Calculations on CPbY₂ (P6₃/mmc) (on the lattice of Y2SnC) with GGA-PBEsol yield a second-order elastic constant C33 of 164.4 GPa, a second-order elastic constant C44 of 49.11 GPa, a VRH Poisson's ratio of 0.253, a polycrystalline P-wave velocity of 4.574 km s⁻¹, an aggregate shear-wave velocity VS of 2.631 km s⁻¹ and a Debye temperature from elastic constants of 311.4 K.

With rev-vdW-DF2, we obtain for Hf₂S₆Ti (P3̄1m) a second-order elastic constant C33 of 42.59 GPa, a second-order elastic constant C44 of 12.49 GPa and a VRH Poisson's ratio of 0.213.

With GGA-PBEsol, we obtain for Hf₃N₆TaZr₂ (P3m1) a second-order elastic constant C33 of 566.9 GPa, a second-order elastic constant C44 of 139.3 GPa, a VRH Poisson's ratio of 0.248, a polycrystalline P-wave velocity of 6.564 km s⁻¹, an aggregate shear-wave velocity VS of 3.798 km s⁻¹ and a Debye temperature from elastic constants of 558.5 K.

Calculations on AsC₂InV₄ (P6̄m2) with HSE yield a second-order elastic constant C33 of 333.3 GPa, a second-order elastic constant C44 of 148.4 GPa, a VRH Poisson's ratio of 0.239, a polycrystalline P-wave velocity of 7.086 km s⁻¹, an aggregate shear-wave velocity VS of 4.149 km s⁻¹ and a Debye temperature from elastic constants of 594.4 K.

Calculations on 2H-SSeW (P6₃mc) with LDA yield a second-order elastic constant C33 of 76.50 GPa, a second-order elastic constant C44 of 28.58 GPa and a VRH Poisson's ratio of 0.211.

Calculations on In₃Pd₂PtZr₃ (P6̄2m) with GGA-PBEsol yield a second-order elastic constant C33 of 144.8 GPa, a second-order elastic constant C44 of 77.89 GPa, a VRH Poisson's ratio of 0.335, a polycrystalline P-wave velocity of 4.620 km s⁻¹, an aggregate shear-wave velocity VS of 2.302 km s⁻¹ and a Debye temperature from elastic constants of 287.8 K.

Experiment gives CSi (3C, F-43m) a Debye temperature of 1200 K (300 K). Experiment gives CSi (phase not stated) a Poisson's ratio of 0.19 (ceramic, sintered), a longitudinal speed of sound of 12200 m/s (ceramic, density 3.1 g/cm3, acoustic microscopy pulse echo) and a transverse speed of sound of 7.6 km/s (macroscopically isotropic). With HSE, we obtain for CSi (P3m1) a second-order elastic constant C33 of 558.0 GPa, a second-order elastic constant C44 of 134.0 GPa, a VRH Poisson's ratio of 0.179, a polycrystalline P-wave velocity of 12.13 km s⁻¹, an aggregate shear-wave velocity VS of 7.583 km s⁻¹ and a Debye temperature from elastic constants of 1133 K.

With r²SCAN+D3(BJ), we obtain for Br₂La₂Si (P3̄m1) a second-order elastic constant C33 of 25.26 GPa, a second-order elastic constant C44 of 10.52 GPa and a VRH Poisson's ratio of 0.259.

Calculations on AgCdCuSe₄Si (I4̄) with GGA-PBEsol yield a second-order elastic constant C33 of 75.73 GPa, a second-order elastic constant C44 of 26.83 GPa, a VRH Poisson's ratio of 0.360, a polycrystalline P-wave velocity of 4.031 km s⁻¹, an aggregate shear-wave velocity VS of 1.888 km s⁻¹ and a Debye temperature from elastic constants of 221.1 K.

Calculations on C₂Ge₂Nb₃Ti (P3m1) with HSE yield a second-order elastic constant C33 of 312.2 GPa, a second-order elastic constant C44 of 161.0 GPa, a VRH Poisson's ratio of 0.287, a polycrystalline P-wave velocity of 6.676 km s⁻¹, an aggregate shear-wave velocity VS of 3.649 km s⁻¹ and a Debye temperature from elastic constants of 503.9 K.

Calculations on Ca2Ni3CuSnSi (P3m1) (on the lattice of Ca2Ni3CuSiGe) with r²SCAN yield a second-order elastic constant C33 of 111.0 GPa, a second-order elastic constant C44 of 23.54 GPa, a VRH Poisson's ratio of 0.304, a polycrystalline P-wave velocity of 5.116 km s⁻¹, an aggregate shear-wave velocity VS of 2.715 km s⁻¹ and a Debye temperature from elastic constants of 349.0 K.

With r²SCAN, we obtain for Ba2TaGeO6 (P4/mmm) a second-order elastic constant C33 of 146.6 GPa, a second-order elastic constant C44 of 95.25 GPa, a VRH Poisson's ratio of 0.213, a polycrystalline P-wave velocity of 5.728 km s⁻¹, an aggregate shear-wave velocity VS of 3.459 km s⁻¹ and a Debye temperature from elastic constants of 476.5 K.

Calculations on LiPt₂Ta (P4/mmm) with r²SCAN yield a second-order elastic constant C33 of 163.3 GPa, a second-order elastic constant C44 of 101.0 GPa, a VRH Poisson's ratio of 0.273, a polycrystalline P-wave velocity of 3.850 km s⁻¹, an aggregate shear-wave velocity VS of 2.152 km s⁻¹ and a Debye temperature from elastic constants of 291.7 K.

Calculations on F₆SbTl (R3̄m) (started as C2/m) with HSE yield a second-order elastic constant C33 of 20.78 GPa, a second-order elastic constant C44 of 4.24 GPa, a relative energy E_rel (reference: R3̄m structure) of 0.00 meV/atom, a VRH Poisson's ratio of 0.341, a polycrystalline P-wave velocity of 2.103 km s⁻¹ and an aggregate shear-wave velocity VS of 1.034 km s⁻¹.

With GGA-PBEsol, we obtain for BaNiPb3 (I4mm) (on the lattice of BaPdPb3) a second-order elastic constant C33 of 63.00 GPa, a second-order elastic constant C44 of 16.67 GPa, a VRH Poisson's ratio of 0.283, a polycrystalline P-wave velocity of 2.640 km s⁻¹, an aggregate shear-wave velocity VS of 1.452 km s⁻¹ and a Debye temperature from elastic constants of 156.6 K.

Calculations on CdMg₅Se₆ (P3m1) with HSE yield a second-order elastic constant C33 of 83.14 GPa, a second-order elastic constant C44 of 15.21 GPa, a VRH Poisson's ratio of 0.343, a polycrystalline P-wave velocity of 4.460 km s⁻¹, an aggregate shear-wave velocity VS of 2.183 km s⁻¹ and a Debye temperature from elastic constants of 244.2 K.

With r²SCAN, we obtain for HgMg₃S₄ (R3m) a second-order elastic constant C33 of 99.03 GPa, a second-order elastic constant C44 of 16.66 GPa, a VRH Poisson's ratio of 0.356, a polycrystalline P-wave velocity of 4.904 km s⁻¹, an aggregate shear-wave velocity VS of 2.316 km s⁻¹ and a Debye temperature from elastic constants of 271.1 K.

Calculations on Br₂ClCs₃ (P3̄m1) with r²SCAN yield a second-order elastic constant C33 of 16.47 GPa, a second-order elastic constant C44 of 9.88 GPa, a VRH Poisson's ratio of 0.308, a polycrystalline P-wave velocity of 2.401 km s⁻¹, an aggregate shear-wave velocity VS of 1.264 km s⁻¹ and a Debye temperature from elastic constants of 116.8 K.

With r²SCAN, we obtain for ScNiC2 (P4/nmm) a second-order elastic constant C33 of 419.6 GPa, a second-order elastic constant C44 of 71.95 GPa, a VRH Poisson's ratio of 0.281, a polycrystalline P-wave velocity of 7.971 km s⁻¹, an aggregate shear-wave velocity VS of 4.397 km s⁻¹ and a Debye temperature from elastic constants of 673.6 K.

Calculations on Co₃La₂MnP₄ (P4̄m2) with HSE yield a second-order elastic constant C33 of 183.1 GPa, a second-order elastic constant C44 of 115.8 GPa, a VRH Poisson's ratio of 0.247, a polycrystalline P-wave velocity of 6.080 km s⁻¹, an aggregate shear-wave velocity VS of 3.525 km s⁻¹ and a Debye temperature from elastic constants of 473.9 K.

Calculations on ZrCo2Sb (P63/mmc) with r²SCAN yield a second-order elastic constant C33 of 254.6 GPa, a second-order elastic constant C44 of 82.91 GPa, a VRH Poisson's ratio of 0.294, a polycrystalline P-wave velocity of 5.696 km s⁻¹, an aggregate shear-wave velocity VS of 3.074 km s⁻¹ and a Debye temperature from elastic constants of 409.9 K.

Calculations on RhW₅ (P4/mmm) (on the lattice of Cr5Rh) with GGA-PBEsol yield a second-order elastic constant C33 of 936.6 GPa, a second-order elastic constant C44 of 336.2 GPa, a VRH Poisson's ratio of 0.383, a polycrystalline P-wave velocity of 6.896 km s⁻¹, an aggregate shear-wave velocity VS of 2.998 km s⁻¹ and a Debye temperature from elastic constants of 443.8 K.

With GGA-PBEsol, we obtain for Ca₂LuP₃Pt₇ (I4̄m2) a second-order elastic constant C33 of 254.1 GPa, a second-order elastic constant C44 of 59.27 GPa, a VRH Poisson's ratio of 0.341, a polycrystalline P-wave velocity of 4.339 km s⁻¹, an aggregate shear-wave velocity VS of 2.133 km s⁻¹ and a Debye temperature from elastic constants of 277.2 K.

With r²SCAN, we obtain for WC-type SeZr a second-order elastic constant C33 of 249.9 GPa, a second-order elastic constant C44 of 121.6 GPa, a VRH Poisson's ratio of 0.243, a polycrystalline P-wave velocity of 5.726 km s⁻¹, an aggregate shear-wave velocity VS of 3.336 km s⁻¹ and a Debye temperature from elastic constants of 405.1 K.

With HSE, we obtain for B₂Ta₃ (P4/mbm) a second-order elastic constant C33 of 503.1 GPa, a second-order elastic constant C44 of 226.9 GPa, a VRH Poisson's ratio of 0.201, a polycrystalline P-wave velocity of 6.086 km s⁻¹, an aggregate shear-wave velocity VS of 3.724 km s⁻¹ and a Debye temperature from elastic constants of 526.8 K.

With r²SCAN, we obtain for AgAs₂In₃S₂ (P4̄m2) a second-order elastic constant C33 of 71.51 GPa, a second-order elastic constant C44 of 24.75 GPa, a VRH Poisson's ratio of 0.341, a polycrystalline P-wave velocity of 4.052 km s⁻¹, an aggregate shear-wave velocity VS of 1.993 km s⁻¹ and a Debye temperature from elastic constants of 223.4 K.

Calculations on NbSeSi (P4/nmm) with rev-vdW-DF2 yield a second-order elastic constant C33 of 49.99 GPa, a second-order elastic constant C44 of 17.05 GPa and a VRH Poisson's ratio of 0.234.

With HSE, we obtain for BiFO (R3̄m) a second-order elastic constant C33 of 68.02 GPa, a second-order elastic constant C44 of 28.61 GPa, a VRH Poisson's ratio of 0.269, a polycrystalline P-wave velocity of 3.499 km s⁻¹, an aggregate shear-wave velocity VS of 1.966 km s⁻¹ and a Debye temperature from elastic constants of 260.5 K.

With GGA-PBEsol, we obtain for ZnPbO3 (R32) a second-order elastic constant C33 of 187.0 GPa, a second-order elastic constant C44 of 37.94 GPa, a VRH Poisson's ratio of 0.362, a polycrystalline P-wave velocity of 4.861 km s⁻¹, an aggregate shear-wave velocity VS of 2.257 km s⁻¹ and a Debye temperature from elastic constants of 327.6 K.

Calculations on GeSe₂Ta (P6₃/mmc) with r²SCAN yield a second-order elastic constant C33 of 178.5 GPa, a second-order elastic constant C44 of 14.16 GPa, a VRH Poisson's ratio of 0.293, a polycrystalline P-wave velocity of 3.842 km s⁻¹, an aggregate shear-wave velocity VS of 2.079 km s⁻¹ and a Debye temperature from elastic constants of 246.1 K.

Calculations on Mo₂Nb₃Ti₂ (R3̄m) with GGA-PBEsol yield a second-order elastic constant C33 of 280.5 GPa, a second-order elastic constant C44 of 58.70 GPa, a VRH Poisson's ratio of 0.366, a polycrystalline P-wave velocity of 5.540 km s⁻¹, an aggregate shear-wave velocity VS of 2.543 km s⁻¹ and a Debye temperature from elastic constants of 335.8 K.

Calculations on CoCuP₂Sr₂ (P6̄m2) with r²SCAN yield a second-order elastic constant C33 of 120.6 GPa, a second-order elastic constant C44 of 40.39 GPa, a VRH Poisson's ratio of 0.263, a polycrystalline P-wave velocity of 5.335 km s⁻¹, an aggregate shear-wave velocity VS of 3.027 km s⁻¹ and a Debye temperature from elastic constants of 368.5 K.